Computed values

Compound & Space group & Functional & Result \\
\hline
C$_{4}$H$_{10}$Cl$_{4}$HfSe$_{2}$ & P2$_{1}$ & r²SCAN+rVV10 & average Bader volume per Hf atom 12.2 Å3; average Bader volume per C atom 10.4 Å3; average Bader volume per H atom 6.3 Å3; average Bader volume per Se atom 26.0 Å3; average Bader volume per Cl atom 33.3 Å3 \\
KTlAgCl$_{6}$ & C2 & r²SCAN+rVV10 & electron occupation of the 3p subshell per potassium atom 6.0; centroid of the occupied K 3p PDOS (E$_{VBM}$ = 0) -11.77 eV; electron occupation of the 6s subshell per thallium atom 1.0; centroid of the occupied Tl 6s PDOS (E$_{VBM}$ = 0) -6.31 eV; electron occupation of the 6p subshell per thallium atom 1.3; electron occupation of the 4d subshell per silver atom 9.5 \\